- NbRu (111) [P4/mmm]/KPrS$_2$ (10$\bar{1}$4) [R$\bar{3}$m]: r2SCAN+rVV10 minimum interfacial distance 2.42 Å, interface dipole Δ 1.50 eV
- P-31c Ti6O(10-11) on I-4 ZnGa2S4(100): r2SCAN+rVV10 (remark: this method failed a lab check: work of separation) work of interfacial separation 3.25 J/m2